Task: estimate the G0W0@ωB97X-D3(BJ)//ωB97X-D3(BJ) result for gaseous WF5 (name: tungsten pentafluoride) (remark: not checked against measurements).
Answer: ionization energy of occupied level 1, counted from the highest, degenerate levels grouped 9.4 eV, ionization energy of occupied level 2, counted from the highest, degenerate levels grouped 15.1 eV, ionization energy of occupied level 3, counted from the highest, degenerate levels grouped 15.4 eV, ionization energy of occupied level 4, counted from the highest, degenerate levels grouped 16.5 eV, ionization energy of occupied level 5, counted from the highest, degenerate levels grouped 16.9 eV and ionization energy of occupied level 6, counted from the highest, degenerate levels grouped 17.5 eV

Q: What does G0W0@ωB97X-D3(BJ)//ωB97X-D3(BJ) give for gaseous Zn(NMe2)2 (name: bis(dimethylamido)zinc)?
A: The ionization energy of occupied level 1, counted from the highest, degenerate levels grouped is 7.9 eV.

Task: estimate the G0W0@ωB97X-D3(BJ)//ωB97X-D3(BJ) result for gaseous SiH3(vinyl) (name: vinylsilane).
Answer: ionization energy of occupied level 1, counted from the highest, degenerate levels grouped 10.5 eV, ionization energy of occupied level 2, counted from the highest, degenerate levels grouped 11.7 eV, ionization energy of occupied level 3, counted from the highest, degenerate levels grouped 12.7 eV, ionization energy of occupied level 4, counted from the highest, degenerate levels grouped 14.4 eV, ionization energy of occupied level 5, counted from the highest, degenerate levels grouped 15.9 eV and ionization energy of occupied level 6, counted from the highest, degenerate levels grouped 17.8 eV

Q: What does G0W0@ωB97X-D3(BJ)//ωB97X-D3(BJ) give for gaseous As(NH2)(OtBu)2 (name: aminobis(tert-butoxy)arsine)?
A: The ionization energy of occupied level 1, counted from the highest, degenerate levels grouped is 9.0 eV, the ionization energy of occupied level 2, counted from the highest, degenerate levels grouped is 9.9 eV, the ionization energy of occupied level 3, counted from the highest, degenerate levels grouped is 10.2 eV, the ionization energy of occupied level 4, counted from the highest, degenerate levels grouped is 10.3 eV, the ionization energy of occupied level 5, counted from the highest, degenerate levels grouped is 10.9 eV and the ionization energy of occupied level 6, counted from the highest, degenerate levels grouped is 11.9 eV.

Q: What does G0W0@ωB97X-D3(BJ)//ωB97X-D3(BJ) give for gaseous [GaI3]2 (name: gallium triiodide dimer)?
A: The ionization energy of occupied level 1, counted from the highest, degenerate levels grouped is 9.5 eV.

Q: What does G0W0@ωB97X-D3(BJ)//ωB97X-D3(BJ) give for gaseous Zn(dmp)2 (name: bis(3-dimethylaminopropyl)zinc)?
A: The ionization energy of occupied level 1, counted from the highest, degenerate levels grouped is 7.6 eV.

Q: What does G0W0@ωB97X-D3(BJ)//ωB97X-D3(BJ) give for gaseous AlMe2(nBu) (name: butyldimethylaluminium)?
A: The ionization energy of occupied level 1, counted from the highest, degenerate levels grouped is 9.4 eV.

Q: What does G0W0@ωB97X-D3(BJ)//ωB97X-D3(BJ) give for gaseous PH(NEtMe)2 (name: bis(ethylmethylamino)phosphine)?
A: The ionization energy of occupied level 1, counted from the highest, degenerate levels grouped is 8.2 eV, the ionization energy of occupied level 2, counted from the highest, degenerate levels grouped is 8.8 eV, the ionization energy of occupied level 3, counted from the highest, degenerate levels grouped is 9.4 eV, the ionization energy of occupied level 4, counted from the highest, degenerate levels grouped is 12.2 eV, the ionization energy of occupied level 5, counted from the highest, degenerate levels grouped is 12.6 eV and the ionization energy of occupied level 6, counted from the highest, degenerate levels grouped is 13.2 eV.

Q: What does G0W0@ωB97X-D3(BJ)//ωB97X-D3(BJ) give for gaseous HfF4(CO) (name: carbonyltetrafluorohafnium) (remark: not checked against measurements)?
A: The ionization energy of occupied level 1, counted from the highest, degenerate levels grouped is 14.8 eV, the ionization energy of occupied level 2, counted from the highest, degenerate levels grouped is 15.1 eV, the ionization energy of occupied level 3, counted from the highest, degenerate levels grouped is 15.8 eV, the ionization energy of occupied level 4, counted from the highest, degenerate levels grouped is 16.2 eV, the ionization energy of occupied level 5, counted from the highest, degenerate levels grouped is 17.0 eV and the ionization energy of occupied level 6, counted from the highest, degenerate levels grouped is 18.3 eV.

Task: estimate the G0W0@ωB97X-D3(BJ)//ωB97X-D3(BJ) result for gaseous Ir(hfac)(CO) (name: carbonyl(hexafluoroacetylacetonato)iridium) (remark: not checked against measurements).
Answer: ionization energy of occupied level 1, counted from the highest, degenerate levels grouped 8.4 eV, ionization energy of occupied level 2, counted from the highest, degenerate levels grouped 8.7 eV, ionization energy of occupied level 3, counted from the highest, degenerate levels grouped 9.2 eV, ionization energy of occupied level 4, counted from the highest, degenerate levels grouped 9.9 eV, ionization energy of occupied level 5, counted from the highest, degenerate levels grouped 10.7 eV and ionization energy of occupied level 6, counted from the highest, degenerate levels grouped 12.2 eV

Task: estimate the G0W0@ωB97X-D3(BJ)//ωB97X-D3(BJ) result for gaseous SiOClBr (name: bromochlorooxosilicon).
Answer: ionization energy of occupied level 1, counted from the highest, degenerate levels grouped 11.3 eV, ionization energy of occupied level 2, counted from the highest, degenerate levels grouped 11.7 eV, ionization energy of occupied level 3, counted from the highest, degenerate levels grouped 12.3 eV, ionization energy of occupied level 4, counted from the highest, degenerate levels grouped 12.6 eV, ionization energy of occupied level 5, counted from the highest, degenerate levels grouped 12.8 eV and ionization energy of occupied level 6, counted from the highest, degenerate levels grouped 14.0 eV

Q: What does G0W0@ωB97X-D3(BJ)//ωB97X-D3(BJ) give for gaseous In(CF3)3 (name: tris(trifluoromethyl)indium)?
A: The ionization energy of occupied level 1, counted from the highest, degenerate levels grouped is 11.4 eV.